DFT results

Calculations on CaNiN (P4/mmm) with r²SCAN yield a formation energy of -0.73 eV per atom.